DFT results

We ran DFT-r2SCAN on trigonal Ba₂BrF₃ in P3̄m1, trigonal and found that its E_f is -3.78 eV per atom.
We ran DFT-r2SCAN on triclinic Ni₄Co₇Fe in P1̄, triclinic and found that its E_f is -0.01 eV per atom.
We ran DFT-r2SCAN on monoclinic Sc₄Mg₃S₈ in C2/m, monoclinic and found that its E_f is -1.95 eV per atom.
When rhombohedral UCr₃Na₄Se₈ in R3̄m, rhombohedral is calculated with DFT-r2SCAN, the E_f is -1.20 eV per atom.
We ran DFT-r2SCAN on orthorhombic Fe₆ZrYB₄ in Pmmm, orthorhombic and found that its E_f is -0.26 eV per atom.
We ran r2SCAN+rVV10 on monoclinic C₁₀H₇ClN₂O₂ in P2₁, monoclinic and found that its E_f is -0.16 eV per atom.
We ran r2SCAN+U on trigonal UCaRbI₆ in P3̄1c, trigonal and found that its E_f is -1.58 eV per atom.
When Y3Rh9Sn3B2 in P-62m is calculated with DFT-r2SCAN, the E_f is -0.79 eV per atom.
We ran DFT-r2SCAN on monoclinic ordered SrAu₃In₀.₅Al₀.₅ in C2/m, monoclinic and found that its E_f is -0.56 eV per atom.
We ran DFT-r2SCAN on monoclinic AmBiBa₂O₆ in C2/m, monoclinic and found that its E_f is -2.55 eV per atom.
When tetragonal AgFeCaP in P4/nmm, tetragonal is calculated with DFT-r2SCAN, the E_f is -0.56 eV per atom.
We ran DFT-r2SCAN on tetragonal Ir₂FeMg in P4/mmm, tetragonal and found that its E_f is -0.30 eV per atom.
When monoclinic InLa₂K₃S₆ in C2/m, monoclinic is calculated with r2SCAN+rVV10, the E_f is -1.81 eV per atom.
We ran DFT-r2SCAN on orthorhombic HfAgSr₂S₅ in Cmc2₁, orthorhombic and found that its E_f is -1.65 eV per atom.
When orthorhombic SnZrHf₂ in Cmcm, orthorhombic is calculated with DFT-r2SCAN, the E_f is -0.37 eV per atom.
When Rb2HgMnCl6 in Fm-3m is calculated with r2SCAN+U+rVV10, the E_f is -1.65 eV per atom.
When orthorhombic Ru₂NiNb₃ in Cmmm, orthorhombic is calculated with DFT-r2SCAN, the E_f is -0.21 eV per atom.
When monoclinic AlBiSr₃O₆ in P2₁/c, monoclinic is calculated with DFT-r2SCAN, the E_f is -2.76 eV per atom.
When Sc3Rh4Ga8 in Fm-3m is calculated with DFT-r2SCAN, the E_f is -0.76 eV per atom.
Experiment gives ZnCu3 (phase not stated) a formation enthalpy of -30.1 kJ/mol, or -0.0781 eV/atom (298 K). When D023 ZnCu₃ is calculated with DFT-r2SCAN, the E_f is -0.08 eV per atom.
When tetragonal CuAg₅F₈ in I4̄, tetragonal is calculated with r2SCAN+U, the E_f is -1.36 eV per atom.
When orthorhombic ZnZr₂As in Amm2, orthorhombic is calculated with DFT-r2SCAN, the E_f is -0.84 eV per atom.
We ran DFT-r2SCAN on La3Mg4In4 in Immm and found that its E_f is -0.52 eV per atom.
When rhombohedral TlPtP₂O₈ in R3̄, rhombohedral is calculated with DFT-r2SCAN, the E_f is -1.61 eV per atom.
We ran DFT-r2SCAN on tetragonal AuAgLaSi₂ in I4̄m2, tetragonal and found that its E_f is -0.61 eV per atom.
When monoclinic AlAgP₂O₇ in P2₁/c, monoclinic is calculated with DFT-r2SCAN, the E_f is -2.37 eV per atom.
We ran DFT-r2SCAN on tetragonal CeGeO in I4/mmm, tetragonal and found that its E_f is -2.23 eV per atom.
We ran DFT-r2SCAN on tetragonal AgTiZr₂O in P4/mmm, tetragonal and found that its E_f is -1.15 eV per atom.
When monoclinic SmLa₂Cs₃S₆ in C2/m, monoclinic is calculated with r2SCAN+rVV10, the E_f is -2.18 eV per atom.
When orthorhombic FeBaN₃ in Cmcm, orthorhombic is calculated with DFT-r2SCAN, the E_f is -0.54 eV per atom.
We ran DFT-r2SCAN on orthorhombic Na₃CmO₄ in Fmmm, orthorhombic and found that its E_f is -2.10 eV per atom.
When monoclinic ordered SnTe₀.₂₅Se₀.₂₅S₀.₅ in P2/m, monoclinic is calculated with r2SCAN+rVV10, the E_f is -0.37 eV per atom.